GaAl3P4 (P-43m), Pt on Al's site, an ordered alloy
functional: HSE
distance from the Pt atom to its nearest neighbour, P (charge +2): 2.31 Å
displacement of the Pt atom from the lattice site (charge +2): 0.05 Å
distance from the Pt atom to its nearest neighbour, P (charge +1): 2.32 Å
displacement of the Pt atom from the lattice site (charge +1): 0.10 Å
distance from the Pt atom to its nearest neighbour, P (charge 0): 2.32 Å
displacement of the Pt atom from the lattice site (charge 0): 0.18 Å